{"formula": "SnSi4C3Ge2", "sg": "Cm", "case": "neutral C vacancy (site 1 of 3), 30-atom cell", "xc": "AM05", "density of states within about 0.4 eV of the Fermi level [states/eV per atom]": 0.201}
{"formula": "epsilon-TiO", "case": "Pb substituting for Ti (PbTi) (6-fold site), with 11.1% lead", "xc": "PBEsol", "density of states within about 0.4 eV of the Fermi level [states/eV per atom]": 0.252}
{"formula": "Al", "sg": "I4/mmm", "case": "Si substituting for Al, 1 in 36", "xc": "r²SCAN", "density of states within about 0.4 eV of the Fermi level [states/eV per atom]": 0.353}
{"formula": "MoWN₂", "sg": "#187", "xc": "RPBE", "density of states within about 0.4 eV of the Fermi level [states/eV per atom]": 0.530}
{"formula": "Cu₂SnBi", "sg": "#187", "xc": "PBEsol", "remark": "doubtful", "density of states within about 0.4 eV of the Fermi level [states/eV per atom]": 0.381}
{"formula": "GaBAs₂", "sg": "#156", "case": "Te substituting for As (TeAs) (next to 4 B), with 25% tellurium", "xc": "WC", "remark": "doubtful", "density of states within about 0.4 eV of the Fermi level [states/eV per atom]": 0.168}
{"formula": "BaCu₂Ga", "sg": "#166", "case": "Ge substituting for Ga (GeGa), with 12.5% germanium", "xc": "r²SCAN", "density of states within about 0.4 eV of the Fermi level [states/eV per atom]": 0.471}
{"formula": "1T-TiS₂", "case": "Sc substituting for Ti (ScTi), 16.7% Sc-doped, under +3% (0001) epitaxial strain", "xc": "PBE+D3(BJ)", "density of states within about 0.4 eV of the Fermi level [states/eV per atom]": 0.221}